Computed values

At the r²SCAN level, orthorhombic VRhPt intermetallic (space group Cmcm) shows a 3d orbital population per V atom (occupied states) of 3.8, a barycentre of the filled part of the V 3d band referenced to the Fermi energy of -2.02 eV, a 4d orbital population per Rh atom (occupied states) of 8.2, a barycentre of the filled part of the Rh 4d band referenced to the Fermi energy of -3.08 eV, a 5d orbital population per Pt atom (occupied states) of 8.9 and a barycentre of the filled part of the Pt 5d band referenced to the Fermi energy of -4.08 eV. According to r²SCAN, orthorhombic FeCo7 intermetallic (space group Cmmm) has an ε1 at 633 nm of -8.4 and an imaginary dielectric function ε2(633 nm) of 23. According to r²SCAN+U, monoclinic CuZn3W4O16 (copper zinc tungsten oxide) (space group P2) has a μ0M of 0.044 T. According to r²SCAN+rVV10, monoclinic CsNbS4 (cesium niobium sulfide) (space group C2/c) has a 5p orbital population per Cs atom (occupied states) of 6.0, a barycentre of the filled part of the Cs 5p band referenced to the valence band edge Ev of -7.76 eV, a 4d orbital population per Nb atom (occupied states) of 3.8, a 3p orbital population per S atom (occupied states) of 4.5 and a barycentre of the filled part of the S 3p band referenced to the valence band edge Ev of -2.46 eV.